Calculated properties

Within WC, cubic MgCu$_3$O$_4$ (Pm$\bar{3}$m, no. 221) (remark: doubtful: it includes the strain energy of another functional's geometry) is found to have an energy of mixing from MgO and CuO in the Fm-3m structure of -24.50 meV/atom.